Task: estimate the LDA result for neutral Ga on the In site (site 2 of 2) in Ga2In3Sc3N8 (#12) (supercell size: 48 atoms, reference: pure elements) (remark: doubtful: it includes the strain energy of another functional's geometry).
Answer: formation energy E_f -0.5 eV

Task: estimate the r²SCAN result for a neutral Sb vacancy (site 3 of 4) in AlIn4PSb4 (#160) (supercell size: 30 atoms, reference: pure elements).
Answer: formation energy E_f 2.3 eV

Q: What does PET-OMat-S (machine-learned potential) give for a neutral As vacancy (site 4 of 7) in AlGa5InAs7 (#160) (supercell size: 42 atoms, reference: pure elements) (remark: doubtful: the cells may differ in a second way, such as a distortion that only some of them made, so their differences needn't come from the stated change)?
A: The formation energy E_f is 2.8 eV.

Q: What does PBEsol give for a neutral Ge vacancy in InGeBr3 (P-1) (30-atom cell, from the pure elements)?
A: The formation energy E_f is 0.2 eV.

Q: What does LDA give for a neutral Te vacancy (site 4 of 5) in ZnHg3CdTe5 (#8) (supercell size: 30 atoms, reference: pure elements) (remark: doubtful: it includes the strain energy of another functional's geometry)?
A: The formation energy E_f is 3.1 eV.

Task: estimate the r2SCAN+rVV10 result for a neutral Fe vacancy in CuPt6Fe (#225) (supercell size: 32 atoms, reference: pure elements) (remark: not the ground state).
Answer: formation energy E_f 1.9 eV

Task: estimate the r2SCAN+SOC result for neutral Ti on the Zr site (site 3 of 3) in ordered Zr0.625Ti0.375N (#10) (supercell size: 32 atoms, reference: pure elements) (remark: doubtful: it includes the strain energy of another functional's geometry).
Answer: formation energy E_f 0.2 eV

Task: estimate the PBEsol result for neutral Zn on the Cu site in Zn-kapellasite (H6Cu3ZnO6Cl2) (supercell size: 36 atoms, reference: pure elements).
Answer: formation energy E_f -1.7 eV

Task: estimate the vdW-DF2 result for a neutral H interstitial in Cd8S3Se3Te2 (#6) (supercell size: 32 atoms, reference: pure elements) (remark: doubtful: it includes the strain energy of another functional's geometry).
Answer: formation energy E_f 1.9 eV

Task: estimate the HSE06 result for a neutral O vacancy in Na2SO3 (P-3) (36-atom cell, from the pure elements) (remark: doubtful: it includes the strain energy of another functional's geometry).
Answer: formation energy E_f 3.9 eV

Task: estimate the HSE06 result for a neutral Ga-on-In antisite (site 2 of 2) in In3GaAl4N8 (P-4) (32-atom cell, from the pure elements) (remark: doubtful: it includes the strain energy of another functional's geometry).
Answer: formation energy E_f -1.1 eV

Q: What does N12 give for neutral Cd on the Zn site in ordered Cd0.75Zn0.25Te (#6) (supercell size: 32 atoms, reference: pure elements) (remark: doubtful: it includes the strain energy of another functional's geometry)?
A: The formation energy E_f is -0.1 eV.

Q: What does PET-OMat-S+D3(BJ) (machine-learned potential) give for a neutral S vacancy (site 1 of 5) in Zn5CdS5Se (#8) (supercell size: 36 atoms, reference: pure elements)?
A: The formation energy E_f is 3.0 eV.

Task: estimate the HSE06+D3(BJ) result for a neutral S vacancy (site 3 of 6) in Pt3Nb2S6Se4 (#156) (supercell size: 45 atoms, reference: pure elements) (remark: doubtful: it includes the strain energy of another functional's geometry).
Answer: formation energy E_f 2.6 eV

Task: estimate the GAM result for a neutral H interstitial in BiTl2ScS4 (#10) (supercell size: 32 atoms, reference: pure elements) (remark: doubtful: it includes the strain energy of another functional's geometry).
Answer: formation energy E_f 1.6 eV

Q: What does PBEsol give for a neutral O vacancy (site 1 of 3) in Ruddlesden-Popper Al2Sm2SrO7 (supercell size: 48 atoms, reference: pure elements)?
A: The formation energy E_f is 3.1 eV.